| Compound | Symmetry | System | Method | Electron affinity χ calculated with HSE06 [eV] | Ionisation energy calculated with HSE06 [eV] |
|---|---|---|---|---|---|
| NiWO4 | P2/c | (010) surface | HSE06, as a correction to r2SCAN+U | 3.61 | 7.59 |